Calculated properties

r²SCAN with HSE06 band edges gives F_i in BaInGaF6 [P3m1, no. 156] (under the most favorable growth conditions for the defect) a defect formation energy with EF halfway between the VBM and CBM of 1.25 eV.

r²SCAN predicts that a (10-1)-oriented surface of 2-manganese tetraphosphide [P-1, no. 2] (top layer P, then P and Mn) has a direction-averaged surface stress (tensile positive) of 2.4 N/m.

r²SCAN+rVV10 with HSE06 band edges gives F_Te in Ag2CdGeTeSe3 [Cm, no. 8] (under the most favorable growth conditions for the defect) (remark: further charges may be stable) a defect formation energy with EF halfway between the VBM and CBM of 1.04 eV.

r²SCAN+rVV10 gives a (0001)-oriented surface of CaSn2N2 [R-3m, no. 166] (top layer Sn, then N) a surface energy of 0.16 J m-2.

r²SCAN predicts that a (011)-oriented surface of Nb2Pt3 [Immm, no. 71] (top layer Pt, then Pt and Nb and, on the other side, top layer Pt, then Nb) has an average surface energy of 2.69 J m-2 and an average isotropic surface stress (positive = tensile) of 2.9 N/m.

r²SCAN+rVV10 gives a (20-3)-oriented surface of Mn2TaS6 [C2/m, no. 12] (top layer S (out of MnS2), then S (out of TaS2), S, Mn, S, Mn and TaS2) a work function of 5.84 eV.

r²SCAN gives the (001) surface of La3Ni2In3 [C2/m] (ending in half a plane of In over La) a surface energy of 0.89 J m-2.

r²SCAN predicts that a (011)-oriented surface of ferroelectric tin hypothiodiphosphate (top layer a half layer of Sn, then S) has an average surface energy of 0.12 J m-2 and an average isotropic surface stress (positive = tensile) of 0.1 N/m.

r²SCAN gives the (001) surface of LuTa3O9 [P21/m] (ending in 2 O over Lu, from the bulk band edges) an E_vac − E_CBM of 3.55 eV.

r²SCAN gives a (11-20)-oriented surface of Chevrel phase YbMo6Se8 (top layer a half layer of Se, then a half layer of Se and Mo) a surface relaxation Δz of the outer Se atoms (relative to the slab center, outward positive) of 0.06 Å.

HSE predicts that a (40-1)-oriented surface of SnSe5 [C2/m, no. 12] (top layer Se, then Se, Sn and Se, from the bulk band edges) has an ionization potential (IP) of 6.30 eV.

r²SCAN with HSE06 band edges gives Sn_As in skutterudite cobalt triarsenide (under the most favorable growth conditions for the defect) a defect formation energy at the valence band maximum (q = 0) of 0.34 eV and a defect formation energy at the valence band maximum (q = -1) of 0.34 eV.

r²SCAN predicts that V_Sc^{0} in YSc2Ru [P4/mmm, no. 123] (μ_Sc at the Sc-rich limit) (remark: ends as Ru on Sc's site beside a vacancy of Ru) has a formation energy without structural relaxation of 3.22 eV.

r²SCAN with HSE06 band edges predicts that Se on N's site in Zr2N2Se [P63/mmc] has an E(0/+) - E_VBM of 1.14 eV and an E_CBM - E(0/+) of 0.01 eV.

HSE predicts that the (10-11) surface of Sr4PdO6 [R-3c] (ending in Sr over O, from the bulk band edges) has an E_vac − E_CBM of 1.78 eV.

HSE gives V_Cu in Cu4Zr7S16 [R3m, no. 160] (Wyckoff site 3a, x = 0, y = 0, z = 0.12) (remark: further charges may be stable) an E(-/0) - E_VBM of 0.02 eV and an E_CBM - E(-/0) of 1.07 eV.

r²SCAN gives a (31-1)-oriented surface of MgGa2F6 [C2/c, no. 15] (top layer F, then 2 F, from the bulk band edges) an ionization potential (IP) of 8.07 eV.

r²SCAN with HSE06 band edges gives C_O in barium tetratitanate [Pmmn, no. 59] (2b site (0.25, 0.75, 0.16)) (remark: further charges may be stable) an emission FWHM at 300 K for hole capture in charge state -2 of 0.61 eV.

r²SCAN predicts that Au_i diffusion in zirconium dioxide (monoclinic, 3+ charge state) (remark: this method missed its lab check) has a migration energy within the (1 0 0) plane of 3.72 eV.

r²SCAN predicts that a configurationally random alloy of Y4.5Sc1.5WO12 [R-3, no. 148] has a mixing enthalpy of 10.1 meV per atom, an interaction parameter Ω of 0.170 eV per shared site, a density of 5.67 g cm⁻³ and a volume in excess of the Vegard's law prediction of 0.5 %.

r²SCAN predicts that the (Sb_Sn + In_Sn) complex in tetragonal rutile stannic oxide has a lowest total energy found for defects 4.76 Å apart minus that of the nearest pair in the 0 charge state of 0.24 eV.

HSE gives a (10-10)-oriented surface of ZnNiPdF6 [P-31c, no. 163] (top layer a half layer of Pd2F4, then ZnNiF4, from the bulk band edges) an ionization potential (IP) of 8.73 eV.

r²SCAN predicts that a (10-11)-oriented surface of MgMn3Ru3As4 [P-6m2, no. 187] (top layer Mg, then Mn) has a work function of 3.69 eV.

r²SCAN+rVV10 predicts that a configurationally random alloy of Nb0.5W0.5S2 [R3m, no. 160] has an atomic volume of 18.7 Å^3/atom.